CaV2O6 (C2/m), (20-1) surface / r2SCAN meta-GGA / γ_surf: 0.44 J m⁻²
wurtzite HgSe (P63mc, #186), (11-20) face / r²SCAN+rVV10 / γ_surf: 0.27 J m⁻²
Pr3OsSi (Fmmm, #69), (011) face / r2SCAN meta-GGA / γ_surf: 0.77 J m⁻²
C6F8 (P21/c, #14), (101) face / r²SCAN+D4 / γ_surf: 0.09 J m⁻²
Ti3NbIn2N2 (P3m1), (10-10) surface / r2SCAN meta-GGA / γ_surf: 1.53 J m⁻²
Fe13Ge3 (Pm-3m, #221), (310) face / r2SCAN meta-GGA / γ_surf: 2.03 J m⁻²
LaCrO4 (P21/c, #14), (001) face / r2SCAN meta-GGA / γ_surf: 0.50 J m⁻²
BaMg2O3 (C2/m, #12), (001) face / r2SCAN meta-GGA / γ_surf: 0.50 J m⁻²
CaZnSn (P63/mmc), (20-23) surface / r2SCAN meta-GGA / γ_surf: 0.82 J m⁻²
La2PtGe3 (P6/mmm, #191), (20-21) face / r2SCAN meta-GGA / γ_surf: 0.90 J m⁻²
Y3Fe2Si3 (Cmcm), (041) surface / r2SCAN meta-GGA / γ_surf: 1.29 J m⁻²
CdAsP (C2, #5), (010) face / r²SCAN+rVV10 / γ_surf: 0.75 J m⁻²
Ag3Hf2F14 (C2/m, #12), (010) face / r2SCAN meta-GGA (remark: perhaps lowered by a distortion) / γ_surf: 0.48 J m⁻²
HfZn3Ga3 (P4/mmm, #123), (113) face / r2SCAN meta-GGA / γ_surf: 0.85 J m⁻²
Ba2RhO4 (I4/mmm, #139), (001) face / r2SCAN meta-GGA / γ_surf: 0.46 J m⁻²
Tl8S3I2 (C2/m, #12), (201) face / r²SCAN+rVV10 (remark: perhaps lowered by a distortion) / γ_surf: 0.23 J m⁻²
ordered Mg0.5Zn0.5Te (P-4m2, #115), (210) face / r²SCAN+rVV10 / γ_surf: 0.56 J m⁻²
Rb2AsCl5 (P21/c, #14), (010) face / r²SCAN+rVV10 / γ_surf: 0.19 J m⁻²
FeCo4Ni7 (P-1), (1-21) surface / r2SCAN meta-GGA / γ_surf: 2.24 J m⁻²
CaFe6Ga6 (Immm, #71), (001) face / r2SCAN meta-GGA / γ_surf: 1.46 J m⁻²
PbBi4Te7 (P-3m1, #164), (0001) face / r²SCAN+rVV10 / γ_surf: 0.16 J m⁻²
YRuO3 (Pnma, #62), (201) face / r2SCAN meta-GGA (remark: may be polar) / γ_surf: 1.63 J m⁻²
K2BaTa2O7 (I4/mmm, #139), (001) face / r2SCAN meta-GGA / γ_surf: 0.24 J m⁻²
Ti2SnO6 (P-31m), (10-12) surface / r²SCAN+U+rVV10 / γ_surf: 1.29 J m⁻²